First-principles data

crystal	system	method	remark	result
low-density a-InGaZnO₄ (ρ = 5.53 g/cm³)	O atom (bonded to 2 Ga and 1 Zn; 2.92 Å from the defect) at an O vacancy holding two H (charge +2; as one H on metal and a hydroxyl; the missing O was bonded to 2 In and 1 Zn; nearest metals In at 2.1 Å, In at 2.1 Å, Zn at 2.6 Å, Zn at 3.6 Å and Zn at 3.6 Å)	LAK on r²SCAN geometries	such values missed their lab check; a learned potential made the glass	oxygen-17 quadrupolar coupling C_Q 4.72 MHz
amorphous mixed oxide of indium, gallium and zinc in the atomic proportions 5:1:3	O atom (bonded to 2 In and 1 Ga; 2.48 Å from the defect) at interstitial H (charge -1; as H on metal; nearest metals In at 2.0 Å, In at 2.0 Å, Zn at 2.4 Å, Zn at 2.8 Å and In at 3.6 Å)	r²SCAN	such values missed their lab check; a learned potential made the glass; usually not the lowest form at this charge	oxygen-17 quadrupolar coupling C_Q 3.74 MHz; EFG asymmetry parameter η 0.43
Ga₂O₃ in the amorphous phase	O atom (bonded to 3 Ga at 1.80 to 1.88 Å), quenched, defect-free, sample ID 1	r²SCAN	such values missed their lab check; a learned potential made the glass	oxygen-17 quadrupolar coupling C_Q 5.38 MHz; EFG asymmetry parameter η 0.19
amorphous mixed oxide of indium, gallium and zinc in the atomic proportions 10:1:1	O atom (bonded to 3 In at 2.07 to 2.18 Å), quenched, defect-free, sample ID 1	r²SCAN	such values missed their lab check; a learned potential made the glass	oxygen-17 quadrupolar coupling C_Q 5.54 MHz; EFG asymmetry parameter η 0.44
amorphous mixed oxide of indium, gallium and zinc in the atomic proportions 4:1:1	O atom (bonded to 4 In; 3.78 Å from the defect) at interstitial H (charge +1; as a hydroxyl; nearest metals In at 2.7 Å, In at 2.7 Å, In at 2.8 Å, In at 3.0 Å and In at 3.1 Å)	r²SCAN	such values missed their lab check; a learned potential made the glass; the structure isn't a minimum in HSE06; includes a lasting rearrangement of the glass	oxygen-17 quadrupolar coupling C_Q -1.24 MHz; EFG asymmetry parameter η 0.58
amorphous mixed oxide of indium, gallium and zinc in the atomic proportions 2:1:1	O atom (bonded to 1 In, 1 Ga and 1 Zn; 2.93 Å from the defect) at interstitial H (charge -1; as a hydroxyl; nearest metals Zn at 2.1 Å, Zn at 2.3 Å, Ga at 2.3 Å, In at 2.7 Å and In at 3.0 Å)	HSE06 on r²SCAN geometries	such values missed their lab check; a learned potential made the glass; it may ionize in a larger cell; metals trap two of the electrons, and in HSE06 such forms are almost never as stable as charge +1	oxygen-17 quadrupolar coupling C_Q 5.34 MHz
amorphous mixed oxide of indium, gallium and zinc in the atomic proportions 2:2:1	O atom (bonded to 2 In and 1 Ga; 2.69 Å from the defect) at interstitial H (charge -1; as a hydroxyl; nearest metals Zn at 2.5 Å, Ga at 2.5 Å, In at 2.7 Å, Ga at 2.8 Å and Ga at 2.8 Å)	HSE06 on r²SCAN geometries	such values missed their lab check; a learned potential made the glass; metals trap two of the electrons, and in HSE06 such forms are almost never as stable as charge +1	oxygen-17 quadrupolar coupling C_Q 5.93 MHz
amorphous In-Zn-O with In:Zn = 1:2	O atom (bonded to 2 In and 2 Zn at 2.04 to 2.13 Å) (the higher in coupling of 2 such), quenched, defect-free, sample ID 2	r²SCAN	such values missed their lab check; a learned potential made the glass	oxygen-17 quadrupolar coupling C_Q 2.85 MHz; EFG asymmetry parameter η 0.18
amorphous In-Ga-Zn oxide (In:Ga:Zn = 1:1:2)	O atom (bonded to 2 In, 1 Ga and 1 Zn; 3.33 Å from the defect) at an O vacancy (charge 0; the missing O was bonded to 2 In and 2 Zn; nearest metals Zn at 1.7 Å, In at 1.8 Å, In at 2.5 Å, Zn at 2.6 Å and Zn at 3.5 Å)	HSE06 on r²SCAN geometries	such values missed their lab check; a learned potential made the glass	oxygen-17 quadrupolar coupling C_Q 5.02 MHz
amorphous In-Ga-Zn oxide (In:Ga:Zn = 1:3:6)	O atom (bonded to 1 In and 3 Zn at 1.92 to 2.13 Å), defect-free, quenched sample 4	HSE06 on r²SCAN geometries	such values missed their lab check; a learned potential made the glass	oxygen-17 quadrupolar coupling C_Q -3.41 MHz
amorphous mixed oxide of indium, gallium and zinc in the atomic proportions 1:2:1	O atom (bonded to 2 Ga and 1 Zn at 1.86 to 2.06 Å), quenched, defect-free, sample ID 1	r²SCAN	such values missed their lab check; a learned potential made the glass	oxygen-17 quadrupolar coupling C_Q 3.70 MHz; EFG asymmetry parameter η 0.87
amorphous In-Ga-O with In:Ga = 3:1	O atom (bonded to 3 In at 1.99 to 2.17 Å), quenched, defect-free, sample ID 4	r²SCAN with semicore states	such values missed their lab check; a learned potential made the glass	oxygen-17 quadrupolar coupling C_Q 5.51 MHz
amorphous In-Ga-Zn oxide (In:Ga:Zn = 2:3:1)	O atom (bonded to 4 In; 2.93 Å from the defect) at an O vacancy (charge +2; the missing O was bonded to 2 In, 1 Ga and 1 Zn; nearest metals Ga at 1.7 Å, Zn at 2.1 Å, In at 2.4 Å, In at 2.5 Å and In at 3.5 Å)	HSE06 on r²SCAN geometries	such values missed their lab check; a learned potential made the glass; includes a lasting rearrangement of the glass	oxygen-17 quadrupolar coupling C_Q 2.74 MHz
amorphous Ga-Zn-O with Ga:Zn = 5:1	O atom (neighbours Ga at 1.79 Å (which has 4 O), Ga at 1.81 Å (5 O); 2.86 Å from the defect) at an O vacancy holding one H (charge -1; as H on metal; the missing O was bonded to 3 Ga; nearest metals Ga at 1.5 Å, Ga at 1.7 Å, Ga at 2.1 Å, Ga at 3.2 Å and Ga at 3.4 Å)	LAK on r²SCAN geometries	such values missed their lab check; a learned potential made the glass; metals trap two of the electrons, and in HSE06 such forms are almost never as stable as charge +1	oxygen-17 quadrupolar coupling C_Q 5.44 MHz; EFG asymmetry parameter η 0.65
amorphous mixed oxide of indium, gallium and zinc in the atomic proportions 4:2:3	O atom (bonded to 2 In, 1 Ga and 1 Zn; 3.75 Å from the defect) at interstitial H (charge -1; as H on metal; nearest metals In at 1.8 Å, Zn at 1.8 Å, Ga at 2.8 Å, In at 2.9 Å and Zn at 3.0 Å)	r²SCAN	such values missed their lab check; a learned potential made the glass; usually not the lowest form at this charge	oxygen-17 quadrupolar coupling C_Q 2.39 MHz; EFG asymmetry parameter η 0.51
amorphous mixed oxide of indium, gallium and zinc in the atomic proportions 2:1:2	O atom (bonded to 2 Ga and 1 Zn; 3.81 Å from the defect) at interstitial H (charge -1; as H on metal; nearest metals Zn at 1.7 Å, Zn at 1.7 Å, In at 2.7 Å, In at 3.2 Å and Zn at 3.4 Å)	HSE06 on r²SCAN geometries	such values missed their lab check; a learned potential made the glass; usually not the lowest form at this charge	oxygen-17 quadrupolar coupling C_Q -5.17 MHz
amorphous In-Zn-O with In:Zn = 1:3	O atom (bonded to 1 In and 3 Zn; 3.36 Å from the defect) at an O vacancy (charge +2; the missing O was bonded to 4 Zn; nearest metals Zn at 2.4 Å, Zn at 2.5 Å, Zn at 2.6 Å, Zn at 2.6 Å and Zn at 3.3 Å)	LAK on r²SCAN geometries	such values missed their lab check; a learned potential made the glass; includes a lasting rearrangement of the glass	oxygen-17 quadrupolar coupling C_Q 1.52 MHz
In₂O₃ in the amorphous phase	O atom (bonded to 5 In; to 4 In without the defect; 2.51 Å from the defect) at an O vacancy holding one H (charge +1; as H on metal; the missing O was bonded to 4 In; nearest metals In at 1.8 Å, In at 2.6 Å, In at 2.6 Å, In at 3.6 Å and In at 3.6 Å)	r²SCAN	such values missed their lab check; a learned potential made the glass; includes a lasting rearrangement of the glass	oxygen-17 quadrupolar coupling C_Q 2.83 MHz; EFG asymmetry parameter η 0.78
amorphous mixed oxide of indium, gallium and zinc in the atomic proportions 1:3:2	O atom (bonded to 2 Ga and 1 Zn at 1.84 to 2.01 Å), quenched, defect-free, sample ID 5	r²SCAN	such values missed their lab check; a learned potential made the glass	oxygen-17 quadrupolar coupling C_Q 3.76 MHz; EFG asymmetry parameter η 0.19
amorphous Ga-Zn-O with Ga:Zn = 1:2	O atom (bonded to 1 Ga and 3 Zn; 3.73 Å from the defect) at interstitial H (charge -1; as a hydroxyl; nearest metals Zn at 2.4 Å, Ga at 2.4 Å, Zn at 2.4 Å, Zn at 2.7 Å and Zn at 2.7 Å)	LAK on r²SCAN geometries	such values missed their lab check; a learned potential made the glass; metals trap two of the electrons, and in HSE06 such forms are almost never as stable as charge +1; the sign means little, as η is near 1	oxygen-17 quadrupolar coupling C_Q -2.42 MHz
amorphous In-Ga-O with In:Ga = 2:1	O atom (bonded to 1 In and 2 Ga; 2.81 Å from the defect) at interstitial H (charge -1; as H on metal; nearest metals In at 1.9 Å, Ga at 2.4 Å, In at 2.6 Å, Ga at 2.9 Å and In at 3.0 Å)	r²SCAN	such values missed their lab check; a learned potential made the glass; usually not the lowest form at this charge	oxygen-17 quadrupolar coupling C_Q -4.52 MHz; EFG asymmetry parameter η 0.85
amorphous In-Zn-O with In:Zn = 1:1	O atom (bonded to 2 In and 2 Zn; 2.63 Å from the defect) at an O vacancy holding two H (charge 0; as two H on metals; the missing O was bonded to 4 In; nearest metals In at 2.1 Å, In at 2.2 Å, In at 2.2 Å, In at 2.3 Å and Zn at 3.5 Å)	LAK on r²SCAN geometries	such values missed their lab check; a learned potential made the glass	oxygen-17 quadrupolar coupling C_Q -1.55 MHz
amorphous In-Ga oxide (In:Ga = 1:5)	O atom (bonded to 3 Ga; 3.42 Å from the defect) at interstitial H (charge -1; as a hydroxyl; nearest metals Ga at 2.6 Å, Ga at 2.6 Å, Ga at 2.7 Å, Ga at 2.8 Å and Ga at 2.8 Å)	HSE06 on r²SCAN geometries	such values missed their lab check; a learned potential made the glass; metals trap two of the electrons, and in HSE06 such forms are almost never as stable as charge +1; includes a lasting rearrangement of the glass	oxygen-17 quadrupolar coupling C_Q 4.70 MHz
amorphous In-Zn-O with In:Zn = 2:1	O atom (bonded to 4 In; 2.67 Å from the defect) at an O vacancy (charge 0; the missing O was bonded to 3 In; nearest metals In at 1.7 Å, In at 1.8 Å, In at 2.8 Å, In at 3.3 Å and In at 3.7 Å)	r²SCAN	such values missed their lab check; a learned potential made the glass; the sign means little, as η is near 1	oxygen-17 quadrupolar coupling C_Q 1.51 MHz; EFG asymmetry parameter η 0.93
amorphous In-Ga-Zn oxide (In:Ga:Zn = 3:1:2)	O atom (of a hydroxyl; neighbours In at 2.21 Å (which has 6 O), In at 2.21 Å (5 O), In at 2.21 Å (6 O); H at 0.999 Å; 1.0 Å from the defect) at interstitial H (charge +1; as a hydroxyl; nearest metals Ga at 2.4 Å, In at 2.6 Å, In at 2.6 Å, Zn at 2.7 Å and In at 2.8 Å)	r²SCAN	such values missed their lab check; a learned potential made the glass	oxygen-17 quadrupolar coupling C_Q -4.48 MHz; EFG asymmetry parameter η 0.67
amorphous In-Ga-Zn oxide (In:Ga:Zn = 5:1:6)	O atom (bonded to 2 In and 1 Zn at 1.89 to 2.03 Å), defect-free, quenched sample 3	HSE06 on r²SCAN geometries	such values missed their lab check; a learned potential made the glass	oxygen-17 quadrupolar coupling C_Q 5.68 MHz
amorphous mixed oxide of indium, gallium and zinc in the atomic proportions 3:1:1	O atom (bonded to 3 In and 1 Zn at 1.92 to 2.44 Å), quenched, defect-free, sample ID 1	LAK on r²SCAN geometries	such values missed their lab check; a learned potential made the glass	oxygen-17 quadrupolar coupling C_Q 2.81 MHz
amorphous mixed oxide of indium, gallium and zinc in the atomic proportions 3:2:1	O atom (bonded to 2 In, 1 Ga and 1 Zn; to 1 In, 1 Ga and 1 Zn without the defect; 2.70 Å from the defect) at interstitial H (charge -1; as H on metal; nearest metals In at 1.7 Å, In at 2.0 Å, Ga at 2.6 Å, Ga at 2.7 Å and Ga at 3.5 Å)	LAK on r²SCAN geometries	such values missed their lab check; a learned potential made the glass; usually not the lowest form at this charge	oxygen-17 quadrupolar coupling C_Q -3.77 MHz
amorphous In-Zn-O with In:Zn = 5:1	O atom (bonded to 3 In and 1 Zn at 2.14 to 2.22 Å), quenched, defect-free, sample ID 2	r²SCAN	such values missed their lab check; a learned potential made the glass	oxygen-17 quadrupolar coupling C_Q 1.83 MHz; EFG asymmetry parameter η 0.43